With SCAN, we obtain for AlB₅O (space group C2/m) (remark: doubtful: it includes the strain energy of another functional's geometry) an energy of formation of -0.58 eV/atom.

Calculations on GeSiCSn (space group P3m1) with DFT-r2SCAN (remark: doubtful: it includes the strain energy of another functional's geometry) yield an energy of formation of 0.37 eV/atom.

With DFT-PBEsol, we obtain for α-cesium perrhenate an energy of formation of -1.93 eV/atom. As measured, CsReO4 (Pnma) has a formation enthalpy of -1076 kJ/mol (298 K).

Calculations on AlInGaB₃N₃P₃ (space group P3) with PET-OMat-S+D3(BJ) (machine-learned potential) yield an energy of formation of -0.52 eV/atom.

With DFT-r2SCAN, we obtain for TiWCN (space group P3m1) an energy of formation of -0.80 eV/atom.

Calculations on Cs₂Hg₂Sb₂Se₃S₃ (space group Cm) with LAK (remark: doubtful: it includes the strain energy of another functional's geometry) yield an energy of formation of -0.45 eV/atom.

With r²SCAN+rVV10, we obtain for antimony tritelluride (Sb₂Te₃) (space group R-3m) (remark: doubtful: it includes the strain energy of another functional's geometry) an energy of formation of -0.12 eV/atom. In the lab, it shows a formation enthalpy of -14 kcal/mol (reduced to 298 K from high-temperature data, EMF).

With DFT-PBE, we obtain for rock-salt TiN (space group Fm-3m) an energy of formation of -1.69 eV/atom. Experimentally, it has a formation enthalpy of -338 kJ/mol (rock-salt (B1), 293 K).

Calculations on Ba₄TiNbSn₂O₁₂ (space group I4/mmm) with MACE-MPA-0 (machine-learned potential) yield an energy of formation of -2.73 eV/atom.

With PET-MAD-S 1.6 (machine-learned potential), we obtain for ordered TiSi₀.₅Ge₀.₅ (space group Cmmm) an energy of formation of -0.51 eV/atom.

With DFT-r2SCAN, we obtain for ScIn₂GaO₆ (space group R3) (remark: doubtful: it includes the strain energy of another functional's geometry) an energy of formation of -2.38 eV/atom.

With DFT (LDA), we obtain for ordered CdSe₀.₅S₀.₅ (space group Cm) (remark: doubtful: it includes the strain energy of another functional's geometry) an energy of formation of -0.60 eV/atom.

With PET-MAD-S 1.6 (machine-learned potential), we obtain for BaCu₂As₂ (space group I4/mmm) an energy of formation of -0.63 eV/atom.

With optB88-vdW, we obtain for La₂ScAlO₆ (space group R-3) an energy of formation of -3.78 eV/atom.

Calculations on Nb₃Ir (space group Pm-3n) with PET-OMat-S (machine-learned potential) yield an energy of formation of -0.44 eV/atom.

Calculations on Zr₂CN (space group R-3m) with DFT-r2SCAN yield an energy of formation of -1.59 eV/atom.

Calculations on Pt₃Se₄Te₂ (space group C2/m) with DFT-PBE yield an energy of formation of -0.36 eV/atom.

Calculations on Mg₂SnSiN₄ (space group Pc) with DFT-PBEsol yield an energy of formation of -0.84 eV/atom.

Calculations on thortveitite-type indium germanate with DFT (LDA) (remark: doubtful: it includes the strain energy of another functional's geometry) yield an energy of formation of -1.82 eV/atom.

Calculations on TeSe₅ (space group C2) with r²SCAN+D3(BJ) yield an energy of formation of 0.00 eV/atom.

Calculations on Si5CGe4 (space group R3m) with PET-OMAD-S (machine-learned potential) yield an energy of formation of 0.24 eV/atom.

Calculations on Sn₃Ge₃P₇N (space group P-6) with MACE-MPA-0 (machine-learned potential) yield an energy of formation of 0.07 eV/atom.

Calculations on MoSeTe (space group P6₃mc) with r²SCAN+rVV10 yield an energy of formation of -0.50 eV/atom.

Calculations on IrPd₂ (space group Cmmm) with PET-OMat-S (machine-learned potential) yield an energy of formation of 0.12 eV/atom.